DFT results

| Crystal | Symmetry | System | Method | Remark | Isotropic ¹³C hyperfine coupling constant [MHz] | Axial component b of the carbon-13 hyperfine tensor (A∥ = a + 2b) [MHz] | N↑ − N↓ in the atom's Voronoi cell [electrons] |
|---|---|---|---|---|---|---|---|
| C | Fd-3m | Re on C's site, charge 0, spin 1/2, about D2d symmetry, nucleus: C with 4 C at 1.52 to 1.54 Å, 5.06 Å from the atom with the most spin, mean of 4 alike | PBEsol on HSE06 geometries | - | 2.89 | 0.25 | 0.002 |
| 4H-SiC | - | point defect Be_C, 4H polytype, charge +1, spin 3/2, on the quasi-cubic site of C, about C3v symmetry, nucleus: C with 4 Si at 1.85 to 1.90 Å, 3.09 Å from the atom with the most spin, mean of 3 alike | DD-PBE0 on HSE06 geometries | this charge is never the stable one | 6.67 | 2.24 | 0.064 |